First-principles data

YMgNi (space group P-62m, hexagonal) / r2SCAN / energy width ΔE of the hyperbolic window: 0.00 eV / absorptive part ε_2 of the interband dielectric function averaged from 800 to 2500 nm: 42
NH4CuPO4·H2O (space group Pmn2_1, orthorhombic) / r2SCAN+U+rVV10 / formation enthalpy: -1.25 eV per atom
Hf2NbGa2 (space group P4/mbm) / r2SCAN / mean atomic volume: 18.3 Å³/atom
MgTiPt14 (space group P4/mmm, tetragonal) / r2SCAN / shortest Pt–Pt bond length: 2.74 angstrom / Ti–Pt nearest-neighbor distance: 2.74 angstrom / Mg–Pt nearest-neighbor distance: 2.76 angstrom
C18H16Cl2N4Pd (space group P-1, triclinic) / r2SCAN+rVV10 shifted to the HSE06 gap / principal refractive index at 589 nm approximately along b*: 1.68 / refractive index n at 37° from [100] (λ = 589 nm): 1.87 / 589 nm refractive index for polarization 26° off the c-axis: 2.01
Hg3CdSe4 (space group I-42m, tetragonal) / r2SCAN+rVV10 / Cd–Se nearest-neighbor distance: 2.64 angstrom / Hg–Se nearest-neighbor distance: 2.66 angstrom
NiInO3 (space group R3c, rhombohedral) / r2SCAN+U / modulus of rigidity: 68.0 GPa / E: 179 GPa / Poisson ratio: 0.32 / D_calc: 6.92 g/cm³ / bulk modulus: 158 GPa / elastic anisotropy (universal index): 0.16
ThZnGe2 (space group I4/mmm, tetragonal) / r2SCAN / N(E_F) with SOC: 0.12 per eV per atom